ZnB2O4 [C2/c] | HISS | bulk modulus K: 112 GPa
Ti3MoCN3 [Pmm2, #25] | PBEsol | bulk modulus K: 307 GPa
rhombohedral HIrS$_2$ [R3m, no. 160] | MACE-MPA-0 (machine-learned potential) (remark: doubtful: it relaxed to a cell whose proportions differ from the given one's by over 8%) | bulk modulus K: 41 GPa
hexagonal Nb$_3$Mo$_3$Ge$_2$Si [P$\bar{6}$2m, no. 189] | SevenNet-0 (machine-learned potential) | bulk modulus K: 165 GPa
tetragonal MgHfAu$_4$Zn$_2$ [P4/mmm, no. 123] | PBEsol | bulk modulus K: 128 GPa
TaNbC2 [P-6m2] | MACE-MPA-0 (machine-learned potential) | bulk modulus K: 285 GPa
tetragonal Ba$_2$PtH$_4$ [I4/mmm, no. 139] | BLYP+D3(BJ)-ATM | bulk modulus K: 38 GPa
Pb3CdSe2Te2 [R-3m] | GFN1-xTB (tight binding) | bulk modulus K: 71 GPa
rhombohedral CsK$_3$H$_4$S$_4$ [R3m, no. 160] | SevenNet-0 (machine-learned potential) | bulk modulus K: 9 GPa
BeMgSn2As4 [I-4] | PBEsol | bulk modulus K: 58 GPa
Cs3RbAu2HCl [Pm] | PET-OMat-S (machine-learned potential) | bulk modulus K: 9 GPa
tetragonal Ti$_2$N$_2$O [I4/mmm, no. 139] | PBEsol | bulk modulus K: 179 GPa
tetragonal Zr$_2$Ge [I4/mcm, no. 140] | HISS+SOC | bulk modulus K: 137 GPa
Rh3PdGa2 [P-3m1] | PBEsol | bulk modulus K: 220 GPa
orthorhombic CsBi$_2$F$_7$ [Cmmm, no. 65] | optB88-vdW | bulk modulus K: 52 GPa
cubic Ca$_2$AgAs [Fm$\bar{3}$m, no. 225] | BEEF-vdW | bulk modulus K: 40 GPa
WInO4 [Cmmm] | HSE06 | bulk modulus K: 220 GPa
rhombohedral Li$_4$PbSb$_2$ [R$\bar{3}$m, no. 166] | PBEsol | bulk modulus K: 34 GPa
tetragonal Y$_4$Al$_2$O [I4/mmm, no. 139] | MACE-MPA-0 (machine-learned potential) | bulk modulus K: 63 GPa
tetragonal PbGaAlTe$_4$ [P4/nbm, no. 125] | MACE-MPA-0 (machine-learned potential) | bulk modulus K: 26 GPa
tetragonal PdPt$_5$Sn$_2$ [I4/mmm, no. 139] | SevenNet-0 (machine-learned potential) | bulk modulus K: 178 GPa
trigonal LaPbSbO$_6$ [P312, no. 149] | PBEsol | bulk modulus K: 126 GPa
trigonal VWSi$_2$C$_4$ [P3m1, no. 156] | PBEsol | bulk modulus K: 230 GPa
CsAgCdO2 [C2/m] | CAM-B3LYP | bulk modulus K: 41 GPa